DFT results

Formula, Symmetry, Case, Functional, Remark, Result
Y₃LaAs₄, Cmmm, "neutral interstitial La, simulation box of 32 atoms", DFT-LDA, -, mean density of states in a window of roughly ±0.4 eV centred on EF 0.237 states/eV per atom
PdMgSrGe₂, I-4m2, "Ag atom occupying a Pd lattice site, on 1 of 5 sublattice sites", WC, -, mean density of states in a window of roughly ±0.4 eV centred on EF 0.317 states/eV per atom
GaAlNAs, Cm, "Pb substituting for Ga (next to 3 N), 1 in 9", GGA-PBEsol, -, mean density of states in a window of roughly ±0.4 eV centred on EF 0.149 states/eV per atom
BiCuMg₁₄, P-6m2, "Li atom occupying a Mg lattice site (next to 12 Mg), on 1 of 28 sublattice sites", AM05, -, mean density of states in a window of roughly ±0.4 eV centred on EF 0.414 states/eV per atom
MoNbSe₂Te₂, P-6m2, "neutral Mo on the Te site, simulation box of 24 atoms", DFT-LDA, -, mean density of states in a window of roughly ±0.4 eV centred on EF 0.564 states/eV per atom
Cu₃Ag₅, P4mm, "Fe atom occupying a Cu lattice site (site 1 of 3), on 1 of 12 sublattice sites", r²SCAN, -, mean density of states in a window of roughly ±0.4 eV centred on EF 0.328 states/eV per atom; DOS spin polarization near EF -15.85 %; total spin magnetic moment of the cell 3.212 Bohr magnetons; highest spin moment of any atom 3.150 Bohr magnetons
SrPdP, P63/mmc, "As substituting for P, 1 in 8", HSE, doubtful, mean density of states in a window of roughly ±0.4 eV centred on EF 0.281 states/eV per atom
MoPt2-type Pt₂W, -, -, HSE, -, mean density of states in a window of roughly ±0.4 eV centred on EF 0.407 states/eV per atom